Computed values

With r²SCAN+rVV10, we obtain for the polar Pca2₁ phase of ZrO2 with 6.25 cat.% Ge and 6.25 cat.% Ti (stress-free, one quasi-random Zr28Ge2Ti2O64 cell) (remark: the polar phase is strongly distorted) an average Born effective charge of Ge of 4.39 e, an average Born effective charge of Zr of 5.39 e, an average Born effective charge of Ti of 5.39 e and an average Born effective charge of O of -2.66 e.